Ti5MoCo4 in P4/mmm
functional: r²SCAN+rVV10
DOS within ~0.4 eV of EF: 1.008 states/eV per atom